DFT results

CaY2Au2AgIn3 in Imm2 / HISS (remark: doubtful: it includes the strain energy of another functional's geometry) / energy relative to the ordered Amm2 structure: -3.542 meV/atom
B2PN in P-6m2, Pmm2 order with 0% unlike pairs / B3PW91 (remark: doubtful: it includes the strain energy of another functional's geometry) / energy relative to the ordered Amm2 structure: 426.9 meV/atom